Calculated properties

Compound; System; Theory; Remark; Integrated IR absorption intensity per cell, summed over both in-plane polarisations [km/mol]
SiO2(101) (α-cristobalite, 4.9 single silanols/nm²); band of the Si-O stretch of OH bonded to Hf and Si (one mode per cell) at the reacting site before the step O-HfCl3* + iPrOH → O-HfCl2(OiPr)* + HCl (earlier: HfCl4 binds at O-H and loses Cl as HCl), 1.6 nm² surface cell; GGA-PBEsol; "not checked against measurements; less sure, as it couples to atoms that were held; rough, from few k-points"; 280